Simulation summary

O17Y8 (P-1); r²SCAN+rVV10; Wulff-shape surface energy Σγ_hkl A_hkl/ΣA_hkl: 1.05 J/m2; relative area of the most exposed facet family in the Wulff construction: 53 %; flatness of the equilibrium crystal shape: 1.96; elongation of the equilibrium crystal habit: 1.28; Wulff shape sphericity Ψ: 0.77; formation energy at a particle size of 5 nm: -3.005 eV per atom
BaBi4Hf4O18Rb6 (P2/m); DFT-r2SCAN; Wulff-shape surface energy Σγ_hkl A_hkl/ΣA_hkl: 0.30 J/m2; relative area of the most exposed facet family in the Wulff construction: 75 %; flatness of the equilibrium crystal shape: 6.28; elongation of the equilibrium crystal habit: 1; formation energy at a particle size of 5 nm: -2.330 eV per atom